Simulation summary

Compound; Case; Method; Remark; Result
α-cristobalite SiO2(101) with 4.9 single silanols per nm²; "reaction O-AlMe(OiPr)* + N2O → O-Al(OMe)(OiPr)* + N2 (oxidant's insertion; following O-H* + AlMe2(OiPr) → O-AlMe(OiPr)* + CH4; the grafted Al is bonded to one O and one OH of the surface), 1.63 nm² cell"; RPBE//r2SCAN+rVV10; not checked against measurements; "E(TS) − E(adsorbed reactants) 1.87 eV; E_TS relative to the separated reactants 1.97 eV; reverse energy barrier from the product state before desorption 4.66 eV; effective barrier with desorption included (largest climb from any state to a later one along the reaction path) 1.97 eV"
otherwise clean Si(001)-(2×1) with rebonded SB step edges; reaction Br* + H* → HBr(g) (recombinative desorption) at the two atoms of the upper terrace's last dimer (Si-Br and Si-H), slab model with a 4.73 nm² lateral cell; rev-vdW-DF2//r2SCAN+rVV10; "r2SCAN+rVV10 missed its lab check on barriers; a lower path may exist; no saddle was found; other bonds change too; the steps were kept buckled, though a level form with spins is lower in some methods"; ΔE‡ 2.62 eV